compound  symmetry  functional  remark  E_f [eV/atom]
Hf₄Ni₄BiSb₃  P2₁/m, no. 11  HSE06+D3(BJ)  doubtful: it includes the strain energy of another functional's geometry  -0.4
ZrRhAgSn  F4̄3m, no. 216  DFT-r2SCAN  -  -0.5
BaZrNi2Sb2  R3m  WC  doubtful: it includes the strain energy of another functional's geometry  -0.7
Zr₃Nb₂C₄  C2/m, no. 12  DFT-PBEsol  -  -0.8